At the r2SCAN level, a Ga atom (bonded to 4 O; 3.94 Å from the defect) at an O vacancy holding one H (charge +1; as H on metal; the missing O was bonded to 2 In and 1 Zn; nearest metals In at 2.1 Å, In at 2.1 Å, Zn at 2.7 Å, Zn at 3.6 Å and Zn at 3.6 Å) in InGaZnO4 (amorphous, low density, 5.53 g/cm³) (remark: not checked against measurements; a learned potential made the glass; without the cell's charged background, about 0.2 eV higher per unit of positive charge; with the core hole its sign may differ) shows a Ga 1s XPS binding energy shift (initial-state approximation) referenced to the mean of all Ga sites in the defect-free film of 0.26 eV and an initial-state Ga 1s core-level binding energy shift relative to the same atom in the defect-free structure of 0.04 eV.